Q: What does rev-vdW-DF2 give for the reaction Ru(MeCp)2* + O* → Ru(MeCp)* + cyclo[C(CH3)(O)CHCHCHCH]* on Ru(0001) precovered with 7.5 O per nm² (1.59 nm² cell) (remark: this method missed its lab check on clean surfaces' barriers; only an estimate, as no saddle converged; the clean surface's cell may differ in width; the clean surface's value is doubtful; it binds differently on the clean surface)?
A: The ΔΔE_TS (covered − clean, each vs. gas phase) is 2.03 eV.

Q: What does r2SCAN+rVV10//rev-vdW-DF2 give for Cl loss from SiCl2* to give SiCl* and Cl* on the Si-terminated (110) facet of Mo3Si already carrying 8.9 C adatoms per nm² (1.35 nm² cell) (remark: the same calculation in rev-vdW-DF2 missed its lab check on clean surfaces' barriers; the saddle has no imaginary mode on a rigid slab; the surface itself rearranges; may include a further rebuilding of the surface)?
A: The ΔΔE_TS (covered − clean, each vs. gas phase) is 0.57 eV.

Task: estimate the r2SCAN+rVV10//rev-vdW-DF2 result for the transfer of one hydrogen atom from Si3H8* to the surface, leaving SiH3SiH2SiH2*, on CoSi(100) (Co/Si-terminated, 3.4 preadsorbed CH2CHCH2/nm²) (1.17 nm² cell) (remark: the same calculation in rev-vdW-DF2 missed its lab check on clean surfaces' barriers; the layer rearranges into a higher form than its reference, and a lower one may exist; the slab's lower magnetic state isn't used; the clean surface's value is doubtful).
Answer: ΔΔE_TS (covered − clean, each vs. gas phase) 1.68 eV

Task: estimate the r2SCAN+rVV10//rev-vdW-DF2 result for CH3OH* dissociation to CH3O* and H* on the Ir(211) surface with 1.6 preadsorbed EtCp ligands per nm² (1.82 nm² cell) (remark: the same calculation in rev-vdW-DF2 missed its lab check on clean surfaces' barriers; the clean surface's cell may differ in width).
Answer: ΔΔE_TS (covered − clean, each vs. gas phase) -0.01 eV